First-principles data

* HoCoGe₂ (space group Cmcm), (010) facet, Ge-terminated, with Ho beneath: r2SCAN average surface stress (f_xx + f_yy)/2 (positive in tension) 0.7 N/m